manganese diffusion along the Σ11 (113)[1-10] symmetric tilt grain boundary in face-centered cubic iridium
functional: RPBE
remark: the same calculation in r2SCAN missed its lab check
segregation energy from the Ir lattice interior, most stable bulk site as reference (negative = stable segregation): -0.07 eV